First-principles data

r2SCAN run on amorphous In-Ga-Zn-O (In:Ga:Zn = 3:2:1), O atom (bonded to 1 In and 2 Ga at 1.85 to 2.09 Å), no defects, quench #8 (remark: such values missed their lab check; a learned potential made the glass) finished: ¹⁷O NMR quadrupolar coupling parameter C_Q = 4.78 MHz, electric-field-gradient (EFG) asymmetry η = 0.33
r2SCAN run on amorphous Ga-Zn oxide (Ga:Zn = 1:5), O atom (bonded to 1 Ga and 3 Zn at 1.85 to 2.14 Å), defect-free, quenched sample 6 (remark: such values missed their lab check; a learned potential made the glass) finished: ¹⁷O NMR quadrupolar coupling parameter C_Q = -3.40 MHz, electric-field-gradient (EFG) asymmetry η = 0.82
HSE06 on r2SCAN geometries run on amorphous In-Ga-Zn oxide (In:Ga:Zn = 5:1:6), O atom (bonded to 2 In and 1 Zn; to 3 In and 1 Zn without the defect; 3.37 Å from the defect) at interstitial H (charge +1; as a hydroxyl; nearest metals In at 2.6 Å, In at 2.6 Å, Zn at 2.7 Å, Zn at 2.7 Å and In at 3.0 Å) (remark: such values missed their lab check; a learned potential made the glass) finished: ¹⁷O NMR quadrupolar coupling parameter C_Q = 1.35 MHz
LAK on r2SCAN geometries run on non-crystalline In-Ga oxide of metal composition In:Ga = 2:1, O atom (bonded to 2 In and 1 Ga; 2.64 Å from the defect) at an O vacancy (charge +2; the missing O was bonded to 2 In and 2 Ga; nearest metals Ga at 2.3 Å, Ga at 2.3 Å, In at 2.4 Å, In at 2.4 Å and In at 3.6 Å) (remark: such values missed their lab check; a learned potential made the glass) finished: ¹⁷O NMR quadrupolar coupling parameter C_Q = 5.62 MHz
LAK on r2SCAN geometries run on non-crystalline In-Ga oxide of metal composition In:Ga = 3:1, O atom (neighbours Ga at 1.98 Å (which has 4 O), Ga at 2.08 Å (5 O), In at 2.24 Å (5 O), In at 2.29 Å (5 O); 2.19 Å from the defect) at an O vacancy (charge +2; the missing O was bonded to 2 In and 1 Ga; nearest metals In at 2.3 Å, Ga at 2.3 Å, In at 2.4 Å, Ga at 3.2 Å and In at 3.4 Å) (remark: such values missed their lab check; a learned potential made the glass; includes a lasting rearrangement of the glass) finished: ¹⁷O NMR quadrupolar coupling parameter C_Q = -2.52 MHz, electric-field-gradient (EFG) asymmetry η = 0.65
HSE06 on r2SCAN geometries run on amorphous InGaZnO4 (cooled at 270 K/ps), O atom (bonded to 1 In, 2 Ga and 1 Zn; 3.60 Å from the defect) at interstitial H (charge +1; as a hydroxyl; nearest metals Ga at 2.4 Å, Zn at 2.5 Å, Ga at 3.2 Å, Ga at 3.3 Å and In at 3.4 Å) (remark: such values missed their lab check; a learned potential made the glass) finished: ¹⁷O NMR quadrupolar coupling parameter C_Q = 4.62 MHz
LAK on r2SCAN geometries run on non-crystalline Ga-Zn oxide of metal composition Ga:Zn = 1:2, O atom (bonded to 1 Ga and 3 Zn; 2.77 Å from the defect) at an O vacancy holding one H (charge -1; as H on metal; the missing O was bonded to 4 Zn; nearest metals Zn at 1.7 Å, Zn at 2.0 Å, Zn at 2.3 Å, Zn at 2.7 Å and Zn at 3.3 Å) (remark: such values missed their lab check; a learned potential made the glass; it may ionize in a larger cell; metals trap two of the electrons, and in HSE06 such forms are almost never as stable as charge +1; includes a lasting rearrangement of the glass) finished: ¹⁷O NMR quadrupolar coupling parameter C_Q = -3.94 MHz
HSE06 on r2SCAN geometries run on amorphous In-Ga-Zn oxide (In:Ga:Zn = 2:3:1), O atom (bonded to 2 In and 1 Ga; 3.25 Å from the defect) at an O vacancy holding one H (charge +1; as H on metal; the missing O was bonded to 1 In, 1 Ga and 1 Zn; nearest metals In at 1.7 Å, Zn at 2.1 Å, Ga at 2.4 Å, In at 3.2 Å and In at 3.4 Å) (remark: such values missed their lab check; a learned potential made the glass; includes a lasting rearrangement of the glass) finished: ¹⁷O NMR quadrupolar coupling parameter C_Q = 3.73 MHz
r2SCAN run on amorphous In-Zn oxide (In:Zn = 1:3), O atom (bonded to 4 Zn at 1.93 to 2.18 Å), defect-free, quenched sample 5 (remark: such values missed their lab check; a learned potential made the glass; the sign means little, as η is near 1) finished: ¹⁷O NMR quadrupolar coupling parameter C_Q = -2.72 MHz, electric-field-gradient (EFG) asymmetry η = 0.99
HSE06 on r2SCAN geometries run on amorphous In-Ga-Zn oxide (In:Ga:Zn = 3:1:1), O atom (bonded to 3 In and 1 Zn; 2.40 Å from the defect) at an O vacancy (charge +2; the missing O was bonded to 4 In; nearest metals In at 2.2 Å, In at 2.6 Å, In at 2.7 Å, In at 3.1 Å and In at 3.6 Å) (remark: such values missed their lab check; a learned potential made the glass) finished: ¹⁷O NMR quadrupolar coupling parameter C_Q = 3.44 MHz
HSE06 on r2SCAN geometries run on amorphous Ga-Zn oxide (Ga:Zn = 2:1), O atom (bonded to 2 Ga and 1 Zn at 1.81 to 2.07 Å), defect-free, quenched sample 4 (remark: such values missed their lab check; a learned potential made the glass) finished: ¹⁷O NMR quadrupolar coupling parameter C_Q = 5.52 MHz
r2SCAN run on amorphous In-Ga-Zn oxide (In:Ga:Zn = 2:1:3), O atom (bonded to 3 In and 1 Zn; 3.22 Å from the defect) at an O vacancy holding one H (charge -1; as H on metal; the missing O was bonded to 2 In, 1 Ga and 1 Zn; nearest metals In at 2.0 Å, In at 2.2 Å, Zn at 2.5 Å, Ga at 3.0 Å and Zn at 3.1 Å) (remark: such values missed their lab check; a learned potential made the glass; metals trap two of the electrons, and in HSE06 such forms are almost never as stable as charge +1) finished: ¹⁷O NMR quadrupolar coupling parameter C_Q = 2.62 MHz, electric-field-gradient (EFG) asymmetry η = 0.46